r2SCAN+rVV10 run on orthorhombic Tl2Mn3Se4 (C222) finished: ΔHf = -0.77 eV atom⁻¹
r2SCAN+rVV10 run on RbZrS2 (R-3m) finished: ΔHf = -1.75 eV atom⁻¹
r2SCAN+rVV10 run on trigonal Ba2SnI6 (P-3m1) finished: ΔHf = -1.47 eV atom⁻¹
r2SCAN+U run on Ni2MnOsO6 (R3) finished: ΔHf = -1.38 eV atom⁻¹